Simulation summary

| crystal | space group | case | method | substitutional energy [eV] |
|---|---|---|---|---|
| SbVSe4 | P-6m2 | Sn substituting for V, under +2% of biaxial strain in the (0001) plane (on the ordered crystal's own axes), 1 in 4 | rev-vdW-DF2 | 2.16 |
| AsGaInP | Cm, No. 8 | Si atom occupying a P lattice site (next to 3 Ga and 1 In), 1 of 8 replaced | SevenNet-l3i5 (machine-learned potential) | 1.11 |